Calculated properties

## formation of RuCl₂(CO)₂* and CO* from RuCl₂(CO)₃* on ruthenium (0001) precovered with NH at an areal density of 7.9 × 10¹⁴ cm⁻², in-plane cell area 1.02 nm²
optB88-vdW//rev-vdW-DF2 results
remark: the same calculation in rev-vdW-DF2 missed its lab check on clean surfaces' barriers; the barrier may be too high, as the path starts above the reactants' lowest state; the layer rearranges into a higher form than its reference, and a lower one may exist
E_TS − E(gas-phase reactant): -2.93 eV
ΔE_TS relative to the clean surface (gas-phase reference for both): 1.62 eV